| crystal | space group | system | functional | remark | result |
|---|---|---|---|---|---|
| zincblende gallium(III) arsenide | F-43m | Na at the Ga position, net magnetization 0 μB (q = 0), 1 μB (q = -1) | DD-r2SCAN | the spin is unsure; may be a broken-symmetry spin state; from an extrapolated curve; such barriers missed their lab check, and real ones can be far lower | ΔE_b for hole capture, q = -1 (classical, from potential energy curves along the configuration coordinate) 0.03 eV; nonradiative hole capture barrier in the Marcus approximation, charge state -1 before capture 0.01 eV |
| monoclinic hafnium dioxide | P21/c | W in an interstitial position, net magnetization 1 μB (q = -1), 0 μB (q = -2) | DD-r2SCAN | the carrier changes its orbital on the way; such barriers missed their lab check, and real ones can be far lower | classical electron trapping barrier from configuration-coordinate potential energy curves, defect charge -1 before capture 0.01 eV; Marcus barrier for conduction-band electron capture by the -1 charge state 0.00 eV |
| hexagonal gallium(III) nitride | - | F in an interstitial position adjacent to a Ga vacancy, net magnetization 1 μB (q = -1), 0 μB (q = -2) | HISS | from an extrapolated curve; such barriers missed their lab check, and real ones can be far lower | ΔE_b for hole capture, q = -2 (classical, from potential energy curves along the configuration coordinate) 1.10 eV |
| 4H-SiC | P63mc | Al on Si's site next to a vacancy of C, on the hexagonal site of C and the quasi-cubic site of Si, net spin 1 μB at charge 0 and 0 μB at charge -1 | HSE06 | the spin is unsure; such barriers missed their lab check, and real ones can be far lower | classical electron trapping barrier from configuration-coordinate potential energy curves, defect charge 0 before capture 0.05 eV; Marcus barrier for conduction-band electron capture by the 0 charge state 0.02 eV; ΔE_b for hole capture, q = -1 (classical, from potential energy curves along the configuration coordinate) 1.93 eV; nonradiative hole capture barrier in the Marcus approximation, charge state -1 before capture 1.71 eV |
| zincblende gallium(III) phosphide | - | vanadium at the Ga position, net magnetization 2 μB (q = 0), 3 μB (q = -1) | r2SCAN | from an extrapolated curve; such barriers missed their lab check, and real ones can be far lower | classical electron trapping barrier from configuration-coordinate potential energy curves, defect charge 0 before capture 0.10 eV; ΔE_b for hole capture, q = -1 (classical, from potential energy curves along the configuration coordinate) 2.49 eV |
| β-gallia | - | O vacancy adjacent to Al at the Ga position, 3 Ga around the O site (mean 1.91 Å) and 6 O around the Ga site (mean 2.00 Å), M = 0 μ_B for charge +2, 1 μ_B for charge +1, charge +2 in its metastable form | HISS | one charge is never the lowest (negative U); the pair isn't bound at some charges; one vibration describes it poorly; the host also self-traps holes; such barriers missed their lab check, and real ones can be far lower | ΔE_b for hole capture, q = +1 (classical, from potential energy curves along the configuration coordinate) 0.86 eV |
| diamond cubic Si | Fd-3m | Sn on Si's site next to Te on Si's site, net spin 0 μB at charge +2 and 1 μB at charge +1 | DD-r2SCAN | such barriers missed their lab check, and real ones can be far lower | ΔE_b for hole capture, q = +1 (classical, from potential energy curves along the configuration coordinate) 1.84 eV |
| alpha-quartz silicon dioxide | - | B in an interstitial position, net magnetization 0 μB (q = +3), 1 μB (q = +2) | r2SCAN | one charge is never the lowest (negative U); an unsure charge correction; the carrier changes its orbital on the way; one vibration describes it poorly; such barriers missed their lab check, and real ones can be far lower | ΔE_b for hole capture, q = +2 (classical, from potential energy curves along the configuration coordinate) 0.17 eV |
| HZO | Pc | Ti at the Hf position, net magnetization 0 μB (q = 0), 1 μB (q = -1) | HSE06 | such barriers missed their lab check, and real ones can be far lower | classical electron trapping barrier from configuration-coordinate potential energy curves, defect charge 0 before capture 0.16 eV; Marcus barrier for conduction-band electron capture by the 0 charge state 0.15 eV |
| monoclinic ZrO2 | P21/c | N on O's site, on the O site with 3 Zr neighbours at a mean 2.09 Å, net spin 0 μB at charge +5 and 1 μB at charge +4 | r2SCAN | it has rearranged away from the named sites; a lower electronic state was found; from an extrapolated curve; such barriers missed their lab check, and real ones can be far lower | classical electron trapping barrier from configuration-coordinate potential energy curves, defect charge +5 before capture 2.04 eV |
| IGZO | P2/m | F in an interstitial position adjacent to W at the In position, ordered cation arrangement, at the In site with 6 O nearest neighbours, mean distance 2.19 Å, net magnetization 0 μB in charge state +2 and 1 μB in charge state +1, metastable structure in charge state +1 | DD-r2SCAN | from an extrapolated curve; such barriers missed their lab check, and real ones can be far lower | classical electron trapping barrier from configuration-coordinate potential energy curves, defect charge +2 before capture 0.00 eV |
| wurtzite zinc(II) oxide | P63mc | Au at the Zn position, net magnetization 1 μB (q = 0), 0 μB (q = -1) | HISS | such barriers missed their lab check, and real ones can be far lower | classical electron trapping barrier from configuration-coordinate potential energy curves, defect charge 0 before capture 0.03 eV; Marcus barrier for conduction-band electron capture by the 0 charge state 0.03 eV; nonradiative hole capture barrier in the Marcus approximation, charge state -1 before capture 0.24 eV |